First-principles data

Task: estimate the r²SCAN ΔSCF result for an In atom (with a share of the trapped electrons; neighbours O at 2.17, 2.18, 2.22 and 2.25 Å; nearest metal In at 2.94 Å; 3.19 Å from the defect) at interstitial H (charge -1; as a hydroxyl; nearest metals Zn at 2.2 Å, Ga at 2.2 Å, Ga at 2.6 Å, Zn at 2.8 Å and In at 3.1 Å) in InGaZnO<sub>4</sub> with an amorphous structure (remark: not checked against measurements; a learned potential made the glass; metals trap two of the electrons, and in HSE06 such forms are almost never as stable as charge +1; includes a lasting rearrangement of the glass; without the cell's charged background, about 0.2 eV higher per unit of positive charge).
Answer: core-level In 3d binding-energy shift (relative to its element's mean in the defect-free film) -0.07 eV